[PBEsol on r²SCAN geometries] Ag_Ti in a-Ti47N33O20, averaged over sites (remark: not checked against measurements; a learned potential made the glass; some hops don't start from their lowest state; only 2 sites gave a value; sites were chosen for an easy hop of the host's atom): barrier to hop into a neighbouring Ti vacancy = 0.29 eV
[PBEsol on r²SCAN geometries] Rh_Ti in a-Ti42Si8N50, averaged over sites (remark: not checked against measurements; a learned potential made the glass; some hops don't start from their lowest state; sites were chosen for an easy hop of the host's atom): barrier to hop into a neighbouring Ti vacancy = 1.02 eV